DFT results

| Compound | System | Theory | Remark | Bader charge of the reacting O atom at the transition state [e] | Bader charge of the reacting Si atom at the transition state [e] | Bader charge of the reacting F atom at the transition state [e] | Bader charge of the reacting H atom at the transition state [e] |
|---|---|---|---|---|---|---|---|
| hydroxylated (101) face of α-cristobalite (SiO2) bearing 4.9 Q³ silanols per nm² | etch step (*O)SiF(CH3)2 + HF(g) → *OH + SiF2(CH3)2(g) (HF breaking the last Si-O back bond), simulation box with 1.63 nm² in-plane area | r²SCAN+rVV10 | charges from the smooth valence density | -1.56 | 3.00 | -0.81 | 0.69 |